Formula	Space group	Theory	Result
Co4RhAl5 intermetallic	P4/mmm	PBEsol	V/N 11.6 Å³ per atom
SrCaZr2O6	I-42m	MACE-MPA-0 (machine-learned potential)	lowest optical-branch frequency at the BZ center (negative for an imaginary mode) -134.9 cm-1